Calculated properties

Within r2SCAN, a Va_Pd (q = 0) center in hexagonal NdPdSb (P6_3/mmc) (Pd-rich limit) (remark: Another defect let the crystal relax to a form that is 7 meV per atom lower, so the crystal may be unstable, though in a metal so small a gain may come from the sampling of k-points) is found to have a defect formation energy without geometry optimisation of 1.08 eV and a change in total magnetic moment excluding 4f moments of 0.0 μ_B.

A Va_N (q = 0) center in monoclinic C20H12CuN2O4 (C2/c) (N-rich limit) was studied in r²SCAN+rVV10, where its defect formation energy without geometry optimisation equals 5.44 eV and its Δμ_tot equals -1 μ_B.

A Va_Be (q = 0) center in zinc blende beryllium sulphide (Be-rich limit) was studied in r2SCAN, where its defect formation energy without geometry optimisation equals 5.33 eV and its Δμ_tot equals 2 μ_B.

A Va_Ti (q = 0) center in cubic Ti3Zn3N (Fd-3m) (Ti-rich limit) was studied in r2SCAN, where its defect formation energy without geometry optimisation equals 3.44 eV and its Δμ_tot equals 5.4 μ_B.

Within r²SCAN+rVV10, a Va_Sb (q = 0) center in monoclinic ordered Sb2Se1.5S1.5 (P2_1/m) (2e site (0.68, 0.25, 0.53), under Sb-rich conditions) is found to have a defect formation energy without geometry optimisation of 3.38 eV and a Δμ_tot of 1 μ_B.

Within r2SCAN, a Va_Al (q = 0) center in tetragonal lanthanum aluminum oxide (I4/mcm) (Al-rich limit) is found to have a defect formation energy without geometry optimisation of 14.32 eV and a Δμ_tot of 1 μ_B.

Within r2SCAN, a Va_Ta (q = 0) center in triclinic lithium metatantalate (P-1) (Ta-rich limit) is found to have a defect formation energy without geometry optimisation of 18.78 eV and a Δμ_tot of 1 μ_B.

A neutral Ta vacancy in Ta2Cr2C3 (C2/m) (Ta-rich) was studied in r2SCAN, where its defect formation energy without geometry optimisation equals 5.16 eV and its Δμ_tot equals 0.7 μ_B.

A Va_Pd (q = 0) center in orthorhombic SrPd2P4 (Fddd) (Pd-rich limit) was studied in r2SCAN, where its defect formation energy without geometry optimisation equals 1.48 eV and its Δμ_tot equals 0.0 μ_B.

A Va_Te (q = 0) center in cubic ordered CdTe0.25Se0.75 (P-43m) (Te-rich limit) was studied in r²SCAN+rVV10, where its defect formation energy without geometry optimisation equals 3.07 eV and its Δμ_tot equals 0.0 μ_B.

A neutral La vacancy in LaCu3Ru4O12 (Im-3) (La-rich) was studied in r2SCAN, where its defect formation energy without geometry optimisation equals 8.76 eV and its Δμ_tot equals 3 μ_B.

A Va_Mn (q = 0) center in orthorhombic ZrMnSi2 (Pbam) (under Mn-rich conditions, 8i site with fractional coordinates 0.09, 0.75, 0.25) was studied in r2SCAN, where its defect formation energy without geometry optimisation equals 2.26 eV and its Δμ_tot equals 2.1 μ_B.

A Va_Au (q = 0) center in epsilon-Au3In (4e site (0.25, 0.0, 0.67), under Au-rich conditions) was studied in r2SCAN, where its defect formation energy without geometry optimisation equals 0.41 eV.

A neutral Pd vacancy in Mn2Pd7Au3 (Fmmm) (site 8f at 0.25 0.25 0.25, Pd-rich) was studied in r2SCAN, where its defect formation energy without geometry optimisation equals 1.29 eV and its Δμ_tot equals 0.0 μ_B.

A Va_Rb (q = 0) center in hexagonal RbMo3Te3 (P6_3/m) (Rb-rich limit) was studied in r²SCAN+rVV10, where its defect formation energy without geometry optimisation equals 2.24 eV and its Δμ_tot equals 0.0 μ_B.

A Va_O (q = 0) center in orthorhombic-I zirconium oxide (Pbca) (8c site (0.0, 0.02, 0.74), under O-rich conditions) was studied in r2SCAN, where its defect formation energy without geometry optimisation equals 6.37 eV and its Δμ_tot equals 0.0 μ_B.